DFT results

Formula	Space group	Method	Result
diaspore (aluminum oxyhydroxide)	-	r²SCAN	mean Bader charge (Al) 2.59 e; mean Bader charge (O) -1.61 e; mean Bader charge (H) 0.64 e
Ag2MgScF7	Imm2	r²SCAN	mean Bader charge (Ag) 0.81 e; mean Bader charge (Mg) 1.80 e; mean Bader charge (Sc) 2.25 e; mean Bader charge (F) -0.81 e
MnRu3Ir12 intermetallic	P4/mmm, tetragonal	r²SCAN	mean Bader charge (Mn) 1.02 e; mean Bader charge (Ru) 0.38 e; mean Bader charge (Ir) -0.18 e
BaMgZnSn2 intermetallic	I-4m2, tetragonal	r²SCAN	mean Bader charge (Ba) 1.26 e; mean Bader charge (Mg) 1.48 e; mean Bader charge (Zn) -0.09 e; mean Bader charge (Sn) -1.32 e
LaAu5 intermetallic	F-43m, cubic	r²SCAN	mean Bader charge (La) 1.73 e; mean Bader charge (Au) -0.35 e
Zr5Rh4Zn intermetallic	P4/mmm, tetragonal	r²SCAN	mean Bader charge (Zr) 1.49 e; mean Bader charge (Rh) -1.60 e; mean Bader charge (Zn) -1.03 e
YNiNpO6 (yttrium nickel neptunium oxide)	P-31c, trigonal	r2SCAN+U	mean Bader charge (Y) 2.33 e; mean Bader charge (Ni) 1.35 e; mean Bader charge (Np) 2.94 e; mean Bader charge (O) -1.10 e
Ca2AgAl4Si3 (calcium silver aluminum silicide)	P-4m2, tetragonal	r²SCAN	mean Bader charge (Ca) 1.39 e; mean Bader charge (Ag) -1.59 e; mean Bader charge (Al) 1.46 e; mean Bader charge (Si) -2.34 e
Li6CuCl8 (lithium copper chloride)	I4/mmm, tetragonal	r2SCAN+U	mean Bader charge (Li) 0.91 e; mean Bader charge (Cu) 1.03 e; mean Bader charge (Cl) -0.81 e
Tl3YU2Te6	C2/m	r2SCAN+rVV10	mean Bader charge (Tl) 0.49 e; mean Bader charge (Y) 1.84 e; mean Bader charge (U) 1.68 e; mean Bader charge (Te) -1.11 e
HfPt4Al3 intermetallic	R-3m, rhombohedral	r²SCAN	mean Bader charge (Hf) 1.93 e; mean Bader charge (Pt) -2.10 e; mean Bader charge (Al) 2.16 e
HfVInC	P-6m2	r²SCAN	mean Bader charge (Hf) 1.56 e; mean Bader charge (V) 1.20 e; mean Bader charge (In) -0.70 e; mean Bader charge (C) -2.05 e
NaLiTa2Se4 (sodium lithium tantalum selenide)	P-3m1, trigonal	r²SCAN	mean Bader charge (Na) 0.84 e; mean Bader charge (Li) 0.89 e; mean Bader charge (Ta) 1.44 e; mean Bader charge (Se) -1.15 e
Y2OTe2	Ibam, orthorhombic	r2SCAN+rVV10	mean Bader charge (Y) 2.00 e; mean Bader charge (O) -1.46 e; mean Bader charge (Te) -1.27 e
HgCd3F8 (mercury cadmium fluoride)	Pm-3m, cubic	r²SCAN	mean Bader charge (Hg) 1.37 e; mean Bader charge (Cd) 1.54 e; mean Bader charge (F) -0.75 e
Ta2NbPt intermetallic	P4_2/mmc, tetragonal	r²SCAN	mean Bader charge (Ta) 0.70 e; mean Bader charge (Nb) 0.75 e; mean Bader charge (Pt) -2.14 e
Mg14SnSb	P-6m2	r²SCAN	mean Bader charge (Sn) -3.15 e; mean Bader charge (Sb) -2.74 e
La8GeAs5	I-4, tetragonal	r2SCAN+rVV10	mean Bader charge (La) 1.35 e; mean Bader charge (Ge) -1.86 e; mean Bader charge (As) -1.78 e
La4AlSi (lanthanum aluminum silicide)	R3m, rhombohedral	r²SCAN	mean Bader charge (La) 0.77 e; mean Bader charge (Al) -1.18 e; mean Bader charge (Si) -1.92 e
Mg5Ag4Bi	P4/mmm	r²SCAN	mean Bader charge (Mg) 1.53 e; mean Bader charge (Ag) -1.65 e; mean Bader charge (Bi) -1.05 e
CuAuSn6 intermetallic	C2/m, monoclinic	r²SCAN	mean Bader charge (Cu) -0.46 e; mean Bader charge (Au) -1.00 e; mean Bader charge (Sn) 0.24 e
NaCoZnH6 (sodium cobalt zinc hydride)	P312, trigonal	r²SCAN	mean Bader charge (Na) 0.88 e; mean Bader charge (Co) 0.48 e; mean Bader charge (Zn) 0.92 e; mean Bader charge (H) -0.38 e
YW3B4 (yttrium tungsten boride)	Pmm2, orthorhombic	r²SCAN	mean Bader charge (Y) 1.54 e; mean Bader charge (W) 0.62 e; mean Bader charge (B) -0.85 e
Ca3NiMnO6 (calcium nickel manganese oxide)	R-3c, rhombohedral	r2SCAN+U	mean Bader charge (Ca) 1.58 e; mean Bader charge (Ni) 1.23 e; mean Bader charge (Mn) 1.94 e; mean Bader charge (O) -1.32 e